DFT results

HSE06 on r2SCAN geometries run on InP (F-43m) with Sb replacing 3.12% of the P atoms (6.1×10²⁰ cm⁻³), neutral dopants in a periodic supercell, lattice constants fixed at the undoped r2SCAN+rVV10 values, without SOC (remark: not checked against measurements) finished: electron–dopant scattering potential (rms matrix element × cell volume) for states 0.93 Å⁻¹ apart and 0.90 eV from the band edge = 61 eV Å³
HSE06 on r2SCAN geometries run on InAlP2 (P-4m2) with Te on 3.12% of the P sites (6.8×10²⁰ cm⁻³), ordered alloy, periodic array of neutral dopants, at the undoped r2SCAN lattice, no spin-orbit coupling (remark: not checked against measurements) finished: electron–dopant scattering potential (rms matrix element × cell volume) for states 1.11 Å⁻¹ apart and 0.14 eV from the band edge = 110 eV Å³
DFT-r2SCAN run on InGaZnO₄ in the R3m structure with 11.1% B occupancy of the Zn positions (dopant density 1.4×10²¹ cm⁻³), crystal with separate Ga and Zn layers, neutral dopants in a periodic supercell, undoped r2SCAN lattice parameters, Cs site symmetry, without SOC (remark: not checked against measurements; another form is close in energy, and other methods may prefer it) finished: electron–dopant scattering potential (rms matrix element × cell volume) for states 0.73 Å⁻¹ apart and 1.51 eV from the band edge = 13 eV Å³
HSE06 on r2SCAN geometries run on Zn2SnO4 (P4122) with Cl on 3.12% of the O sites (1.5×10²¹ cm⁻³), periodic array of neutral dopants, site beside 3 Zn and 1 Sn, at the undoped r2SCAN lattice, site symmetry 1, no spin-orbit coupling (remark: not checked against measurements) finished: electron–dopant scattering potential (rms matrix element × cell volume) for states 0.81 Å⁻¹ apart and 1.69 eV from the band edge = 14 eV Å³
TASK on r2SCAN geometries run on bulk Ge (Fd-3m) containing S_Ge defects at a site fraction of 1.56% (6.8×10²⁰ cm⁻³), periodic neutral impurities, r2SCAN lattice of the undoped host, spin-orbit coupling neglected, conduction band minimum taken at the L point (remark: not checked against measurements; its carriers are neither clearly free nor bound) finished: electron–dopant scattering potential (rms matrix element × cell volume) for states 0.96 Å⁻¹ apart and 0.02 eV from the band edge = 220 eV Å³
LAK on r2SCAN geometries run on Zn₂SnO₄ (P₄₁₂₂), with 12.5% of Sn replaced by Mo (1.5 × 10^21 cm^-3), periodic dopants in the neutral charge state, lattice vectors of the r2SCAN-relaxed undoped host, spin-orbit effects omitted (remark: not checked against measurements) finished: electron–dopant scattering potential (rms matrix element × cell volume) for states 0.81 Å⁻¹ apart and 1.69 eV from the band edge = 38 eV Å³
LAK on r2SCAN geometries run on cubic SrTiO₃ (Pm-3m) containing 6.2×10²⁰ cm⁻³ substitutional W on Ti sites (3.7% site fraction), periodic dopants in the neutral charge state, lattice vectors of the r2SCAN-relaxed undoped host, spin-orbit effects omitted (remark: not checked against measurements) finished: electron–dopant scattering potential (rms matrix element × cell volume) for states 0.54 Å⁻¹ apart and 0.04 eV from the band edge = 100 eV Å³
TASK on r2SCAN geometries run on ZnSe (F-43m) with Br on 1.56% of the Se sites (3.4×10²⁰ cm⁻³), periodic array of neutral dopants, at the undoped r2SCAN lattice, no spin-orbit coupling (remark: not checked against measurements) finished: electron–dopant scattering potential (rms matrix element × cell volume) for states 0.48 Å⁻¹ apart and 0.94 eV from the band edge = 70 eV Å³